{"compound": "amorphous InGaZnO4 with a low mass density of 4.75 g cm⁻³", "system": "Ga atom (bonded to 4 O; 3.93 Å from the defect) at an O vacancy holding two H (charge 0; as two H on metals; the missing O was bonded to 2 In and 1 Zn; nearest metals In at 2.1 Å, In at 2.5 Å, Zn at 2.5 Å, Zn at 2.6 Å and Zn at 3.7 Å)", "method": "HSE06 on r2SCAN geometries", "remark": "such values missed their lab check; a learned potential made the glass", "⁷¹Ga quadrupole coupling constant (C_Q) [MHz]": -17.9}